Computed values

Formula  Functional  Remark  Energy of substitutional Si relative to the lowest-energy Si configuration there [eV]  Energy of the Si_Cu–V_Cu pair relative to the most stable Si state there [eV]
Si diffusion in fcc Cu along the Σ3 (111) symmetric tilt grain boundary with tilt axis [1-10]  RPBE  the same calculation in r2SCAN missed its lab check  0.00  0.91